Simulation summary

LaNbN₂Cl₂ (R3m, no. 160)
functional: PET-OMat-S+D3(BJ) (machine-learned potential)
second-order elastic constant C44: 12.58 GPa
Hill-averaged Poisson ratio: 0.357

In2GaAl3P3As3 (Cm), (010) surface, 18.2 Å film
functional: HSE06
ionisation energy: 5.66 eV

TiO₂, (100)-cut slab, approximately 9 Å thick, with Te on the outermost O sites
functional: PBEsol
DOS within ~0.2 eV of EF: 0.425 states/eV per atom

sulvanite-type Cu₃TaSe₄
functional: PET-OMAD-S+D3(BJ) (machine-learned potential)
V/N: 20.4 Å³/atom

NbCl₄ (C2/m, no. 12), Te atom occupying a Cl lattice site (TeCl) (site 1 of 3), 1 of 24 replaced
functional: PBE+D3(BJ)
total spin magnetic moment of the cell: 0.999 μ_B
maximum site-projected spin moment: 0.350 μ_B

InGaO₃ (R3̄, no. 148), (0001) facet, slab thickness = 4.7 Å
functional: SevenNet-0+D3(BJ) (machine-learned potential)
E_surf: 1.41 J m⁻²

β-Sn, (100) facet, slab thickness = 14.8 Å
functional: PBE
average nearest-neighbor distance ⟨dNN⟩: 3.029 Å
slab thickness between the outermost nuclei: 11.89 Å
shortest nearest-neighbor distance: 3.024 Å

FeMo₂ (P3̄m1, no. 164), (112̄0) facet, slab thickness = 8.7 Å
functional: PW91
workfunction: 4.31 eV

Si₃CGe₂ (I4̄m2, no. 119)
functional: PBEsol
lattice parameter a: 3.665 Å
lattice constant c: 15.75 Å
calculated density: 3.792 g/cm³
average nearest-neighbor distance ⟨dNN⟩: 2.212 Å
closest contact distance among atoms other than hydrogen: 2.120 Å

TaWS₂Se₂ (P3m1, no. 156), P atom occupying a S lattice site (PS) (next to 3 Ta), 12.5% P doping
functional: optB86b-vdW
DOS within ~0.4 eV of EF: 0.366 states/eV per atom

CoFe (R3̄m, no. 166), Rh atom occupying a Fe lattice site (RhFe), 1 of 16 replaced
functional: PET-OMat-S (machine-learned potential)
ΔE_sub: -0.11 eV

SnSi3C4 (P3m1), under +1.5% of biaxial strain in the (0001) plane (on the ordered crystal's own axes)
functional: PBE0
calculated widest gap in the density of states around EF: 2.854 eV
calculated HOMO-LUMO energy gap ΔEHL: 2.854 eV

Hf4Se3S5 (Cm), sheet, 1 layer
functional: PBE+D3(BJ)
calculated band gap: 0.84 eV

SnHf3O8 (C2/m)
functional: HSE06
calculated band gap: 4.28 eV

ordered Ge₀.₅SiSn₀.₅C (P3m1, no. 156), (112̄0) facet, slab thickness = 5.3 Å
functional: PBE
E_surf: 0.90 J m⁻²

Ge₂SiC (Cm, no. 8), (010) facet, slab thickness = 4.7 Å
functional: MACE-MPA-0 (machine-learned potential)
E_surf: 0.70 J m⁻²